First-principles data

According to LAK on r²SCAN geometries, a Ga atom (bonded to 4 O at 1.83 to 1.91 Å) in amorphous InGaZnO4 (quenched structure 2, no defects) (remark: such values missed their lab check; a learned potential made the glass) has a ⁷¹Ga quadrupolar coupling constant C_Q of 16.6 MHz.